Y3C4I2 [C2/m] (start: r²SCAN) was studied in G₀W₀@r2SCAN, where its quasiparticle weight Z at the Fermi level by G0W0 from r2SCAN equals 0.68, its narrowing of the bands at the Fermi level by G0W0 from r2SCAN equals -1 % and its occupied bandwidth by G0W0 from r2SCAN equals 6.33 eV.
Within G₀W₀@r2SCAN, PdTeSe [P3m1] (start: r²SCAN) is found to have a quasiparticle weight Z at the Fermi level by G0W0 from r2SCAN of 0.73, a narrowing of the bands at the Fermi level by G0W0 from r2SCAN of -5 % and an occupied bandwidth by G0W0 from r2SCAN of 6.50 eV.
Within G₀W₀@r2SCAN, BeZrTe [Cmcm] (start: r²SCAN) is found to have a quasiparticle weight Z at the Fermi level by G0W0 from r2SCAN of 0.69, a narrowing of the bands at the Fermi level by G0W0 from r2SCAN of 0.00 % and an occupied bandwidth by G0W0 from r2SCAN of 6.96 eV.